* Mn6O in P-31m: MACE-MPA-0 (machine-learned potential) elastic stiffness constant C<sub>44</sub> 60.84 GPa, highest Γ-point phonon frequency of the simulation cell 456.1 cm^-1, VRH Poisson's ratio 0.234, polycrystalline longitudinal sound velocity 5.115 km/s, transverse sound velocity v<sub>t</sub> of the polycrystalline aggregate 3.016 km/s, Debye characteristic temperature from elastic data 384.7 K
* hexagonal FeWP<sub>2</sub> in P6<sub>3</sub>/mmc: PBEsol formation energy from the elements -0.57 eV/atom
* orthorhombic Fe<sub>2</sub>CoNi in Pmmm: WC DOS within ~0.4 eV of E<sub>F</sub> 1.295 states/eV per atom, spin polarisation in the vicinity of the Fermi level -13.78 %, largest on-site spin moment 2.436 μ_B
* monoclinic ordered Hf<sub>0.5</sub>Zr<sub>0.5</sub>NiSiGe in Pm, 2 + 2 superlattice: MACE-MPA-0 (machine-learned potential) atomic volume 15.7 Å³ per atom